{"compound": "orthorhombic SiSe2", "system": "Re_Si, on 1 of 16 sublattice sites", "method": "r2SCAN", "computed widest gap near the Fermi level [eV]": 0.576, "computed gap between filled and empty levels [eV]": 0.576, "measured": "undoped SiSe2 (phase not stated): band gap 2.4 eV"}
{"compound": "TaFeGa5", "space_group": "#123", "method": "PET-OMat-S (machine-learned potential)", "volume [Å³ per atom]": 15.7}
{"compound": "Pb4SnS3Se2", "space_group": "#44", "system": "Bi_Pb (site 4 of 4), on 1 of 12 sublattice sites", "method": "optB88-vdW", "remark": "doubtful: it includes the strain energy of another functional's geometry", "substitution energy [eV]": 0.92}
{"compound": "monoclinic wolframite-type CuWO4", "system": "Y_W, on 1 of 4 sublattice sites", "method": "r2SCAN+rVV10", "remark": "not the ground state; doubtful: it includes the strain energy of another functional's geometry", "substitution energy [eV]": 1.13}
{"compound": "CaMg4Ag2", "space_group": "#136", "system": "V_Mg (q = 0), 28-site supercell", "method": "AM05", "density of states within about 0.4 eV of the Fermi level [states/eV per atom]": 0.423}
{"compound": "YCo3O6", "space_group": "#12", "system": "Ir_Co (site 1 of 2), on 1 of 9 sublattice sites", "method": "r2SCAN", "computed widest gap near the Fermi level [eV]": 1.500, "computed gap between filled and empty levels [eV]": 1.500}
{"compound": "NaSnF2Cl(001)", "space_group": "#11", "system": "d_slab = 7.7 Å", "method": "r2SCAN", "ionization potential [eV]": 6.24}
{"compound": "TaAs", "space_group": "I41md", "system": "Nb substituting for Ta, 1 in 18", "method": "vdW-DF2", "substitution energy [eV]": -0.37}
{"compound": "Ni2AgTe3", "space_group": "P-3m1", "method": "optB86b-vdW", "density of states within about 0.4 eV of the Fermi level [states/eV per atom]": 0.381}
{"compound": "VIrCoAl(110)", "space_group": "#216", "system": "d_slab = 4.2 Å", "method": "PBEsol", "computed band gap [eV]": 0.00}
{"compound": "Ga3SiCPN2", "space_group": "#6", "method": "PBEsol", "volume [Å³ per atom]": 12.9}
{"compound": "Hf2PdAg3", "space_group": "P4mm", "system": "neutral Ag-on-Hf antisite (next to 9 Ag and 1 Pd), 24-atom cell", "method": "optPBE-vdW", "density of states within about 0.4 eV of the Fermi level [states/eV per atom]": 0.440}
{"compound": "HgTl(110)", "space_group": "#221", "system": "d_slab = 10.6 Å", "method": "SG4", "remark": "doubtful", "work function [eV]": 3.68}
{"compound": "Ni2Se3S", "space_group": "C2/m", "system": "sheet, 1 layer", "method": "MS0", "ionization potential [eV]": 5.16}
{"compound": "K2NiF4-type Sr2VO4", "system": "Cr_V, on 1 of 5 sublattice sites", "method": "PBEsol+DMFT", "largest lasting moment of a d shell in the paramagnet [μB]": 2.819, "largest instantaneous moment of a d shell [μB]": 3.006}
{"compound": "orthorhombic SiS2", "space_group": "Ibam", "system": "Mg substituting for Si, 1 in 12", "method": "r2SCAN", "net spin moment of the cell [μB]": 2, "largest spin moment on one atom [μB]": 0.169}
{"compound": "NaGdS2", "space_group": "#166", "system": "V_Na (q = 0), 28-site supercell", "method": "PBEsol", "net spin moment of the cell [μB]": 48, "largest spin moment on one atom [μB]": 6.769}
{"compound": "ZnHfN2(11-20)", "space_group": "#156", "system": "d_slab = 4.8 Å", "method": "PBEsol", "surface energy [J/m²]": 1.79}
{"compound": "HfMo3Se2Te6", "space_group": "#156", "system": "Br_Te (site 6 of 6), on 1 of 24 sublattice sites", "method": "r2SCAN+rVV10", "substitution energy [eV]": -1.48}
{"compound": "YAgZrS4", "space_group": "#74", "method": "SOGGA11-X", "computed widest gap near the Fermi level [eV]": 3.222, "computed gap between filled and empty levels [eV]": 3.222}
{"compound": "CsMnCl3", "space_group": "#221", "system": "H_i (q = 0), 30-site supercell", "method": "WC", "computed widest gap near the Fermi level [eV]": 1.056, "computed gap between filled and empty levels [eV]": 1.056}
{"compound": "NiPS", "space_group": "P21/c", "system": "(010) surface, 8.2 Å film", "method": "PBEsol", "surface energy [J/m²]": 0.64}
{"compound": "Ni8ZnSi2", "space_group": "Immm", "system": "(001) surface, 10.6 Å film", "method": "HSE06", "density of states within about 0.2 eV of the Fermi level [states/eV per atom]": 0.386}
{"compound": "Pt6Ni5P", "space_group": "#71", "method": "SevenNet-l3i5 (machine-learned potential)", "volume [Å³ per atom]": 13.6}